Simulation summary

With PBE, we obtain for a (001)-oriented TaGeSb surface [P4/nmm] a barrier to splitting gaseous H2 in PBE of 1.19 eV, a transition-state energy for splitting H2 in PBE of 1.19 eV and an energy of H2's fragments side by side in PBE of 0.47 eV.